HISS gives a neutral S vacancy (5-fold site) in Sn4S5 in I4/m (36-atom cell) a DOS within ~0.4 eV of EF of 0.029 states/eV per atom.

DFT (r2SCAN) predicts that a Cd substitutional on In in InAu3Pd in C2/c, #15 (sublattice concentration 1/6) has a DOS within ~0.4 eV of EF of 0.279 states/eV per atom.

DFT (PBEsol) predicts that Re4Hf9O3 in P6_3/mmc, #194 has a DOS within ~0.4 eV of EF of 0.615 states/eV per atom.

DFT (PBEsol) predicts that Zr4RuPd in P4/mmm has a DOS within ~0.4 eV of EF of 0.805 states/eV per atom.

r2SCAN+D3(BJ) gives neutral S on the Se site in Bi4SeS2 in R-3m, #166 (28-atom supercell) a DOS within ~0.4 eV of EF of 0.176 states/eV per atom.

N12 predicts that Ti substituting for Ca in CaMgY2Au4 in R-3m (1 in 4) has a DOS within ~0.4 eV of EF of 0.631 states/eV per atom.

DFT (PBEsol) gives Sc4BiSe3 in Fmmm a DOS within ~0.4 eV of EF of 0.566 states/eV per atom.

DFT (PBEsol) gives a neutral Au vacancy in Au2In6Sn in P-3m1 (36-atom cell) a DOS within ~0.4 eV of EF of 0.369 states/eV per atom.